Calculated properties

| compound | symmetry | case | method | remark | calculated E_g [eV] |
|---|---|---|---|---|---|
| Au3Ge2(100) surface | #2 | 14.7-Å-thick slab | BEEF-vdW | - | 0.00 |
| V4Fe5Al(110) surface | #123 | 8.0-Å-thick slab | r2SCAN+rVV10 | doubtful | 0.00 |
| Cs5H4Br | #12 | - | r2SCAN+D3(BJ) | - | 3.26 |
| PdAuAgIn | I-4m2 | (100) surface, 4.2 Å film | DFT (PBEsol) | - | 0.00 |